amorphous H₁₂Si₁₀₈ (a-Si:H, 10 at.% H), reaction Si-H + H2 → Si-H + H2 of one molecule with one Si-H bond, mean value for 3 representative bonds / PBE0-D3(BJ) on r2SCAN+rVV10 geometries (remark: barely checked against measurements; a learned potential made the glass; some cells of the glass have a lower form; probably about 0.2 eV too low, to judge by coupled cluster on molecules) / TS energy (relative to the isolated molecule and bare glass): 2.41 eV
anatase TiO2 with 1 Sc for Ti and 1 Sb for Ti in 8 formula units, lowest arrangement found, stress-free / HSE06 on r2SCAN+rVV10 geometries (remark: the same calculation in r2SCAN+rVV10 missed its lab check; these methods wrongly put other TiO2 phases below rutile) / relative phase energy E − E(rutile): -37.7 meV per formula unit
gas-phase reaction Cu(acac)(PEt3) → Cu(acac) + PEt3, acac: acetylacetonato / a collision-limit estimate on r2SCAN-D4//PBE0-D3(BJ) (remark: not checked against measurements) / log10 of an upper bound on the high-pressure rate constant in s⁻¹ at 200 °C: -4.9 / log10 of an upper bound on the high-pressure rate constant in s⁻¹ at 300 °C: -0.8 / log10 of an upper bound on the high-pressure rate constant in s⁻¹ at 400 °C: 2.1
alpha-Al₂O₃, interstitial Ni, most stable configuration of each charge state / r2SCAN (remark: not checked against measurements) / trace of the relaxation volume tensor for q = +2, EF at the VBM: 11.5 Å^3 / defect relaxation volume in charge state +2 at EF = E_CBM: 27.4 Å^3
aqueous ligand substitution [SbF₂(OH)₄]⁻ + HF → [SbF₃(OH)₃]⁻ + H₂O / PBE0-D3(BJ)/SMD//B3LYP-D4 with no outer waters (remark: not checked against measurements, and ωB97M-V/SMD's mean absolute error on binding constants is 8.1 log units) / logarithm of the equilibrium constant (log_10 K) at 25 °C: 6.3
reaction Rh(acac)(CO)2* → Rh(CO)2* + acac* on Rh(111) precovered with 5.7 NH per nm², 1.57 nm² cell, acac: acetylacetonate / optB88-vdW//rev-vdW-DF2 (remark: the same calculation in rev-vdW-DF2 missed its lab check on clean surfaces' barriers; DFT didn't follow the whole path) / activation barrier relative to the adsorbed reactant: 1.80 eV / apparent activation energy relative to the gas-phase reactant: -0.72 eV / transition-state destabilization relative to the clean surface, both energies referenced to the gas (positive = less stable): 1.56 eV
Au cluster with 5 atoms on Ag(111), without surface reaction / r2SCAN+rVV10 (remark: this method missed its lab check; a larger cell may hold a lower, longer shape) / energy of the heaped or upright form less the flat-lying form: 0.42 eV
gaseous SnF3, name: tin trifluoride / ωB97M-V//ωB97X-D3(BJ) / contribution of tin 5s atomic orbitals to the molecular orbital holding the excess electron in the relaxed anion: 44 % / contribution of fluorine 2p atomic orbitals to the molecular orbital holding the excess electron in the relaxed anion: 32 % / contribution of tin 5p atomic orbitals to the molecular orbital holding the excess electron in the relaxed anion: 20 % / root-mean-square radius of the excess electron's orbital at the optimized anion geometry: 1.8 Å
the gas-phase reaction Sn(OiPr)4 → Sn(OH)(OiPr)3 + propene / transition-state theory on ωB97M(2)//PBE0-D3(BJ) (remark: not checked against measurements) / common logarithm of the unimolecular rate coefficient in the high-pressure limit (s⁻¹), 200 °C: -12.9 / common logarithm of the unimolecular rate coefficient in the high-pressure limit (s⁻¹), 300 °C: -8.1 / common logarithm of the unimolecular rate coefficient in the high-pressure limit (s⁻¹), 400 °C: -4.7
reaction Al(Cp)* → Al* + (Cp)* on Al/Sc-terminated Al3Sc(111) / RPBE//rev-vdW-DF2 (remark: this method puts whole depositions too far uphill) / reaction energy with each species adsorbed separately: -0.05 eV
H⁻ + CF₃SO₃⁺ (rearranged) ion-pair channel of gas-phase CF₃SO₃H under electron impact, parent molecule: trifluoromethanesulfonic acid / ωB97M-V//ωB97X-D3(BJ) (remark: not checked against measurements) / thermochemical threshold at 0 K: 12.37 eV
InP (F4̄3m), pure shear stress on the (111) plane in the [1̄1̄2] direction / r2SCAN (remark: past the first instability in r2SCAN) / lowest phonon frequency on a small supercell's q-grid at shear strain γ = 31.5% (zone-center acoustic modes omitted, negative for an unstable mode): 0.96 THz
Si(100)(2×1) with 0.5 ML OH and 0.5 ML H paired on each dimer, with OH confined to one side of the row, F atom (bonded to Si of the surface; one of 2 alike) of reacted SF6 (split into F4S (with no bond to the surface) and 2 × F (on Si)), surface coverage 0.85 nm⁻² / HSE06 ΔSCF on r2SCAN+rVV10 geometries (remark: its lab check passed, but had no case like this; other products may be lower) / binding energy Eb of the fluorine 1s level with respect to the vacuum level of the surface without adsorbates (calibrated to one measured line): 690.10 eV
4H-SiC, diffusion of the S_Si-V_Si complex, path: the lowest for long-range travel within one plane, charge -2 / r2SCAN (remark: a rival form or path lies close; not checked against measurements) / lowest principal value of the elastic dipole difference, saddle point minus orientation-averaged ground state (positive = expansive): -6.9 eV / intermediate principal component of the activation elastic dipole, saddle point minus orientation-averaged ground state (positive if it expands the crystal): -3.8 eV / ΔP_max, largest principal elastic dipole of the transition state after subtracting the orientation-averaged ground-state dipole (positive for dilatation of the crystal): 15.5 eV
wurtzite Al0.67Sc0.33N with La on 8.33% of the cation sites, (0001) film at -2% biaxial strain, one quasi-random Al28Sc16La4N48 cell / PBEsol (remark: not checked against measurements) / vL along c at constant D: 8.10 km s⁻¹
a free-standing (101) film of 8 cation layers cut from polar orthorhombic (Pca21) Hf0.5Zr0.5O2, polar axis c, Hf and Zr in alternate planes, 1×2 cell, with 1 × (OH⁻ added on the positive face and H⁺ added on the negative face) per 74 Å² cell / r2SCAN+rVV10 (remark: not checked against measurements) / average bond length in cation layer 1 from the positive polar surface: 2.069 Å / average bond length in cation layer 2 from the positive polar surface: 2.132 Å / average bond length in cation layer 3 from the positive polar surface: 2.136 Å / average bond length in cation layer 4 from the positive polar surface: 2.136 Å / average bond length in cation layer 5 from the positive polar surface: 2.135 Å / average bond length in cation layer 6 from the positive polar surface: 2.139 Å
the asymmetric 56° grain boundary (1 0 2)/(-4 3 -2) in MnP-type NiSi / LAK + Landauer transport (remark: the same calculation in r2SCAN missed its lab check on pure metals' clean boundaries; a lower structure may exist) / area-specific resistance: 2.67 fΩ m² / 1 − T̄ for electrons incident from the (1 0 2) grain (T̄ = mean transmission probability): 60.2 % / 1 − T̄ for electrons incident from the (4̄ 3 2̄) grain (T̄ = mean transmission probability): 62.2 % / area-normalised Landauer conductance, G/A: 0.2292 ×10¹⁵ S/m²
reaction cyclo[CCHCHCHCH]* → cyclo[CCCHCHCH]* + H* on Mo/Si-terminated tetragonal MoSi2(110) / optB88-vdW//rev-vdW-DF2 (remark: the same calculation in rev-vdW-DF2 missed its lab check) / activation barrier relative to the adsorbed reactant: 0.55 eV
the gas-phase ion-pair formation e⁻ + HfCp2F → HfCp2⁺ + F⁻ + e⁻ / ωB97M-V//ωB97X-D3(BJ) (remark: not checked against measurements) / thermochemical threshold at 0 K: 8.78 eV
W(NtBu)2(NMe2)2 adsorbed on fluorinated β-Ga2O3(010), with 2.9 terminal F and 8.7 bridging F per nm², intact molecule, surface coverage 0.49 nm^-2 / rev-vdW-DF2//r2SCAN+rVV10 (remark: not checked against measurements; the surface is metastable, as it has a lower form) / Ead (negative values indicate attraction to the surface): -2.67 eV
appearance of H⁺ from gaseous PHBr₂ under electron impact (co-products: PBr₂ + 2 e⁻) / PBE0-D3(BJ)//ωB97X-D3(BJ) (remark: not checked against measurements) / thermochemical threshold at 0 K: 16.54 eV
oxygen vacancy with incorporated hydrogen near the interface of amorphous SiO₂ on amorphous InGaZnO₄, model 2, distance from interface 1 into the amorphous InGaZnO₄: 0.5 Å / TASK (remark: one site in one model; the passivant doesn't stay bonded at the defect; includes a wider rearrangement of the stack; the same calculation in HSE06 missed its lab check) / Fermi level above the amorphous InGaZnO₄ VBM at which charge states +3 and +1 have equal formation energy: 1.34 eV
gas-phase reaction RuHI2 → RuI + HI / ωB97M(2)//PBE0-D3(BJ) (remark: not checked against measurements; spin-orbit coupling is treated only roughly) / ΔH_298K for the reaction: 212.4 kJ mol⁻¹
gas-phase dissociative electron attachment e⁻ + SnCl2(NMe3) → SnCl(NMe3) + Cl⁻ / PBE0-D3(BJ)//ωB97X-D3(BJ) (remark: not checked against measurements) / thermochemical threshold at 0 K: 0.61 eV
thermal ALD of CoSi2 on Si-terminated CoSi2(111) from Co(iPr-amd)2, then SiHCl3, then H2, doses: 10 Pa for 2 s then 100 Pa for 10 s then 100 Pa for 10 s, with 5 s purges, iPr-amd: N,N'-diisopropylacetamidinate / a mean-field microkinetic model on optB88-vdW//rev-vdW-DF2 (worse than guessing on published processes) (remark: this model missed its lab check; growth from the precursor alone may be false; the precursor already loosens a ligand as it lands; the model has no sink for the precursor's carbon, so any that stays limits growth; saturation is unsure, as dense layers rebuild the surface; no growth of CoSi2, with solid C favoured; that may be false, as this functional puts deposition too far uphill; not yet steady) / net growth per cycle of cobalt at a deposition temperature of 100 °C: 0.0079 atoms/nm² / net growth per cycle of silicon at a deposition temperature of 100 °C: 0.00 atoms/nm²
single Cu adatom on bare α-quartz SiO2(0001), closed by siloxane bridges / transition-state theory on r2SCAN+rVV10 (remark: this method missed its lab check on barriers; the prefactor is assumed, and may be tenfold off; only a scale, as the barrier is under 3 kT) / single-path hopping rate in the second most favourable direction at 100 °C: 4.1e+11 s⁻¹ / single-path hopping rate in the second most favourable direction at 250 °C: 1.3e+12 s⁻¹ / single-path hopping rate in the second most favourable direction at 400 °C: 2.7e+12 s⁻¹
(2×2)-O/Ru(0001) (0.25 ML, hcp hollow), O atom (bonded to Ru, and to 2 Ru of the surface) of intact adsorbed RuO4, surface coverage 0.99 nm⁻² / PBEsol ΔSCF on r2SCAN+rVV10 geometries (remark: its lab check passed, but had no case like this; partly dissociated, with a bond stretched by over 18%; at best metastable, as a reacted form is lower) / O 1s core-level binding energy relative to EF (calibrated against one experimental peak): 530.27 eV
(100)-oriented Si₀.₅Ge₀.₅ with a 2×1 surface whose dimer atoms each carry one H, etch step (*GeH)(*Si)2SiH + HCl(g) → (*GeH)(*Si)SiHCl + *SiH (HCl breaking the Si-Si back bond), central Si, starting bonds to H/Si/Si/Ge = 1.49/2.35/2.36/2.46 Å, dissociation of the 2.36 Å bond, 1.22 nm² per cell / transition-state theory on HSE06-D3(BJ)//r2SCAN+rVV10 (remark: r2SCAN+rVV10 missed its lab check on barriers; a lower path may exist; one random arrangement of the alloy) / log₁₀[r(1 Torr, 25 °C)/s⁻¹] for reaction from the gas phase (r per free site): -17.3 / log₁₀[r(1 Torr, 250 °C)/s⁻¹] for reaction from the gas phase (r per free site): -8.5 / log₁₀[r(1 Torr, 600 °C)/s⁻¹] for reaction from the gas phase (r per free site): -3.7 / log10 of the rate constant in s⁻¹ for reaction from the adsorbed state at 25 °C: -11.8 / log10 of the rate constant in s⁻¹ for reaction from the adsorbed state at 250 °C: -1.6
wurtzite ZnO with Mg on 50% of the cation sites, (0001) film at +3% biaxial strain, one quasi-random Zn24Mg24O48 cell, uniform polarization reversal through the layered hexagonal structure / PBEsol (remark: not checked against measurements) / polarisation switching barrier: 33.6 meV per formula unit / reaction energy of polarization switching, E_final − E_initial, without dopant rearrangement: 0.1 meV per formula unit
H₂ on the bare tungsten (110) surface, intact molecule, surface coverage 0.88 nm^-2 / RPBE (remark: the same calculation in r2SCAN+rVV10 missed its lab check; partly dissociated, with a bond stretched by over 18%; at best metastable, as a reacted form is lower in r2SCAN+rVV10) / Ead (negative values indicate attraction to the surface): -0.26 eV
AlN:Gd (8.33 cat%), layered hexagonal structure with the layers fixed flat, εxx = εyy = -1% referred to the wurtzite phase's (0001) plane, one SQS realization, Al₄₄Gd₄N₄₈ / HSE06 on r2SCAN+rVV10 geometries (remark: not checked against measurements) / energy above the wurtzite film: 495.0 meV per formula unit
neutral V atom interacting with a neutral Pd atom in vacuum, state: lowest found, energy reference: free atoms / scalar-relativistic MP2 (remark: not checked against measurements; far from CCSD(T), as second order isn't enough) / E_int at R = 1.4 Å: 12.12 eV / E_int at R = 1.5 Å: 5.880 eV